formula	space group	functional	magnetization M [μ_B/atom]
KMo6N9	P-62m	DFT (r2SCAN)	0.00